compound, symmetry, theory, result
WSeS, P-3m1, r2SCAN+rVV10, splitting of the top two valence bands 0.54 eV
C13H17BrClNO2, "P21, no. 4", r2SCAN+rVV10, nearest-neighbour bond length d(C–H) 1.09 Å; nearest-neighbour bond length d(C–N) 1.15 Å; nearest-neighbour bond length d(C–O) 1.42 Å; nearest-neighbour bond length d(C–Cl) 1.81 Å; nearest-neighbour bond length d(C–Br) 1.98 Å